compound  symmetry  system  method  result
Ti2Ru4PtAl3  R3m  +3% strain along the [0001] axis, no transverse cell relaxation  r2SCAN+rVV10  DOS within ~0.2 eV of EF 0.337 states/eV per atom; E_strained − E_unstrained 13.65 meV per atom; uniaxial tensile stress (negative in compression) 10.28 GPa
NaCl-type lithium hydride  -  ε_[110] = +1.5%, uniaxial  DFT (PBE)  lowest ω_opt(Γ) (< 0 if imaginary) 555.0 cm⁻¹